DFT results

## monoclinic HfO2 in P21/c, Ca on Hf's site next to a vacancy of O, charge -2, on the O site with 3 Hf at 2.04 to 2.14 Å, atom: O with 2 Hf at 1.96 to 2.05 Å and 1 Ca at 2.20 Å, 2.2 Å from the defect
r2SCAN ΔSCF results
remark: such values missed their lab check
core-level O 1s binding-energy shift (relative to the same site in the perfect crystal): -1.06 eV
core-level O 1s binding-energy shift (relative to the mean over O's sites in the perfect crystal): -1.31 eV
initial-state part of the O 1s shift (relative to the same site in the perfect crystal): -1.05 eV
final-state (screening) part of the O 1s shift (relative to the same site in the perfect crystal): -0.01 eV

## GaN(0001) with an overlayer of Al2O3, O atom (bonded to 3 Al at 1.75 to 1.92 Å; 2.6 Å from the defect's centre; 2.8 Å into the amorphous Al2O3 from the interface at the Ga face (0001) of GaN) at an O vacancy with added 2 F (charge 0; 0.7 Å into the amorphous Al2O3 from the interface at the Ga face (0001) of GaN) in a stack
PBEsol ΔSCF on HSE06 geometries results
remark: atoms' shifts narrowly missed their lab check; one small model of the interface; the glass has partly ordered
core-level O 1s binding-energy shift (relative to the same atom without the defect): -0.41 eV
initial-state part of the O 1s shift (relative to the same atom without the defect): -0.40 eV
final-state (screening) part of the O 1s shift (relative to the same atom without the defect): -0.01 eV

## amorphous InGaZn4O7 with an amorphous HfO2 overlayer, O atom (bonded to 1 Zn at 1.99 Å and 3 In at 2.13 to 2.40 Å; 4.7 Å from the defect's centre; 4.4 Å into the amorphous InGaZn4O7 from the interface) at an O vacancy with added NH (charge 0; 1.2 Å into the amorphous InGaZn4O7 from the interface) in a stack
r2SCAN ΔSCF on HSE06 geometries results
remark: atoms' shifts narrowly missed their lab check; one small model of the interface
core-level O 1s binding-energy shift (relative to the mean line inside the amorphous InGaZn4O7 without the defect): -0.08 eV

## In-Ga-O in the amorphous phase (In:Ga at. ratio 1:1), O atom (neighbours Ga at 1.85 Å (which has 4 O), In at 2.00 Å (5 O), In at 2.03 Å (5 O); 2.68 Å from the defect) at an O vacancy holding one H (charge +1; as H on metal; the missing O was bonded to 3 In and 1 Ga; nearest metals Ga at 1.9 Å, In at 2.3 Å, In at 2.6 Å, In at 2.7 Å and Ga at 3.6 Å)
HSE06 ΔSCF on r2SCAN geometries results
remark: not checked against measurements; a learned potential made the glass; without the cell's charged background, about 0.2 eV higher per unit of positive charge
core-level O 1s binding-energy shift (relative to its element's mean in the defect-free film): 0.43 eV